{"formula": "LiNCO", "sg": "R3m", "xc": "r²SCAN", "mean electron effective mass [m_e]": 0.69}
{"formula": "hexagonal Li₃P", "case": "+1.5% biaxial strain in the (11-20) plane", "xc": "PBE+D3", "mean electron effective mass [m_e]": 0.30}
{"formula": "Na2O", "sg": "Fm-3m", "case": "at 5 GPa", "xc": "WC", "mean electron effective mass [m_e]": 0.34}
{"formula": "ScYP₂O₈", "sg": "I4̄m2", "xc": "PBE", "mean electron effective mass [m_e]": 3.43}
{"formula": "GaAlP2", "sg": "P3m1", "xc": "PBE+D3(BJ)+SOC", "mean electron effective mass [m_e]": 0.29}
{"formula": "fluorite-type SrCl2", "sg": "Fm-3m", "xc": "PBEsol", "mean electron effective mass [m_e]": 0.37}
{"formula": "HgMgS₂", "sg": "P4̄m2", "xc": "PBEsol", "mean electron effective mass [m_e]": 0.15}
{"formula": "Li2SiN2", "sg": "I4/mmm", "xc": "optB86b-vdW", "mean electron effective mass [m_e]": 0.35}
{"formula": "LaGaO3", "sg": "R-3c", "case": "on the lattice of LaAlO3", "xc": "PBEsol", "mean electron effective mass [m_e]": 1.55}
{"formula": "KRb₃H₄", "sg": "Pm3̄m", "xc": "PBEsol", "mean electron effective mass [m_e]": 0.50}
{"formula": "cubic Rb₂Se", "xc": "PBE", "mean electron effective mass [m_e]": 0.31}
{"formula": "SnGa₃Ca₃Ge₂H₃", "sg": "R3", "xc": "GLLB-SC", "mean electron effective mass [m_e]": 0.21}